First-principles data

Crystal; Symmetry; System; Theory; Remark; Result
Mo(110) (clean surface); -; S atom (bonded to 4 Mo of the surface) of reacted SO2 (split into 2 × O (on Mo) and S (on Mo)), adsorbed at an areal density of 0.89/nm²; RPBE ΔSCF on r2SCAN+rVV10 geometries; other products may be lower; BE(S 2p3/2) relative to the Fermi edge with single-line experimental calibration 161.62 eV
amorphous HfO2 with 6.7 OH per nm²; -; Si atom (bonded to 2 F, and to O of the surface) of intact adsorbed SiF2, coverage 0.84 per nm²; HSE06 ΔSCF on r2SCAN+rVV10 geometries; "not checked against measurements; one small patch, and a learned potential made the glass"; Si 2p3/2 BE shift from Si with 2 bonded F neighbors in SiF₂ vapor -3.52 eV
a-InGaZnO₄ at a low density of 4.75 g/cm³; -; "O atom (bonded to 2 Ga and 1 Zn; 2.79 Å from the defect) at an O vacancy holding two H (charge 0; as two H on metals; the missing O was bonded to 1 In and 3 Zn; nearest metals Zn at 1.8 Å, In at 1.9 Å, Zn at 2.0 Å, Zn at 3.2 Å and Zn at 3.2 Å)"; HSE06 on r2SCAN geometries; "such values missed their lab check; a learned potential made the glass; includes a lasting rearrangement of the glass"; NQCC C_Q for ¹⁷O 6.01 MHz
4H-SiC; P6₃mc; gallium–oxygen defect pair (Ga_Si–Oᵢ), 4H polytype, charge 0, spin 1/2, on the quasi-cubic site of Si, about Cs symmetry, nucleus: Si with 4 C at 1.81 to 1.88 Å, 1.81 Å from the atom with the most spin, mean of 2 alike; DD-PBE0 on HSE06 geometries; the isotropic part lacks core polarization; "²⁹Si Fermi contact term 29.6 MHz; axial spin-dipolar term b of the ²⁹Si A-tensor (A∥ = a_iso + 2b) 0.75 MHz"
Ga_i point defect near the interface of a-Al₂O₃ on a-InGa₃Zn₂O₈; -; 1.8 Å into amorphous InGa₃Zn₂O₈ from interface 1, bonded to 4 O at charge +3 and to 3 O + 1 Zn at charge +1; r²SCAN; "one site in one model; shallow levels aren't counted; includes a wider rearrangement of the stack; its depth differs with its charge"; thermodynamically stable charge state for all Fermi levels in the gap of amorphous InGa₃Zn₂O₈ 3 e
β-Ga₂O₃; C2/m; zinc–gallium defect pair (Zn_Ga–Gaᵢ), charge +2, on the Ga site with 4 O at 1.84 to 1.87 Å, atom: O with 3 Ga at 1.87 to 2.18 Å and 1 Zn at 2.00 Å, 2.0 Å from the defect; r2SCAN ΔSCF; such values missed their lab check; "O 1s binding energy shift with respect to the corresponding site in the pristine bulk 0.92 eV; O 1s core-level binding energy shift relative to the average over O sites in the perfect crystal 0.69 eV; initial-state term of ΔE_B(O 1s) (defective minus perfect crystal, same site) 1.10 eV; screening contribution to the O 1s binding-energy shift with respect to the corresponding site in the pristine crystal -0.18 eV"
amorphous SiO2 with 4.1 OH per nm²; -; reaction O-H* + SiH3Cl → O-SiH3* + HCl (first ligand exchange), 1.45 nm² cell; r2SCAN+rVV10; "not checked against measurements; one patch of a glass that a learned potential made"; "E_ads before reaction (negative = bound) -0.56 eV; E_rxn (non-interacting reactants to non-interacting products) -0.12 eV; ΔE_rxn (separated reactants → separated products, best site found) -0.20 eV; net energy change for adsorption plus surface reaction, starting from separated reactants and excluding product desorption -0.56 eV; energy of desorption of the volatile reaction product 0.44 eV"
SiO₂-covered Si₃N₄; -; "Si atom (bonded to 3 O at 1.65 to 1.67 Å and 1 Si at 2.38 Å; 1.4 Å from the defect's centre; 1.6 Å into the amorphous SiO2 from the interface) at an O vacancy (charge 0; 0.4 Å into the amorphous SiO2 from the interface) in a stack"; HSE; one small model of the interface; IAO atomic charge of silicon in the electronic ground state 1.42 e
t-phase HfO₂ (space group P42/nmc) with 12.5 cation% Ce; -; in-plane cell vectors of the polar phase's (001) plane scaled by -2% biaxial strain, own orientation of lowest energy, one special quasi-random Hf₂₈Ce₄O₆₄ cell; GGA-PBEsol; "the same calculation in r2SCAN+rVV10 missed its lab check; the tetragonal cell is distorted, and is tetragonal only on average; the cell is held, and may deform if free"; "mean static relative permittivity at constant strain 30.8; mechanically clamped static dielectric constant in the film's thickness direction, with the fourfold axis in that direction 21.3; minimum principal value of the static relative permittivity tensor at fixed strain 21.3; intermediate principal value of the clamped static dielectric tensor 34.4; largest principal static dielectric constant at fixed strain 36.7"
GaN(0001) with Cl at three quarters of a monolayer relative to the top Ga layer; -; reaction Ga(Me2amd)* + Cl* + H(Me2amd)(g) → Ga(Me2amd)2* + HCl(g) (Me2amd = N,N'-dimethylacetamidinate) at a top Ga atom (originally bonded to 3 N and 2 Cl), 1.05 nm² surface cell; rev-vdW-DF2//r2SCAN+rVV10; "not checked against measurements; a state may be metastable; the polar slab has an unscreened field"; energy of reaction for ligand uptake 2.72 eV
freestanding anatase-phase (I41/amd) TiO₂ nanosheet with (101) faces and 6 cation layers; -; 1 Ge (on Ti) per 39 Å² 2×1 cell, clean faces, dopants in the first cation layer; r2SCAN on r2SCAN+rVV10 geometries; not checked against measurements; "solution energy (taking up rutile GeO2 and giving off rutile TiO2) 0.443 eV per Ge; Δ(E_vac,near − E_vac,far) on doping (faces near to and far from the dopants) 0.11 eV"
amorphous InGaO_x (In/Ga = 1/5); -; "O atom (bonded to 3 Ga; 2.90 Å from the defect) at an O vacancy (charge 0; the missing O was bonded to 4 Ga; nearest metals Ga at 1.5 Å, Ga at 2.0 Å, Ga at 2.3 Å, Ga at 2.4 Å and Ga at 3.3 Å)"; r²SCAN; "not checked against measurements; a learned potential made the glass; with the core hole its sign may differ"; "O 1s BE shift (initial state only) vs. mean O BE of the defect-free film -0.06 eV; initial-state oxygen 1s core-electron binding energy minus that of the same atom without the defect 0.17 eV"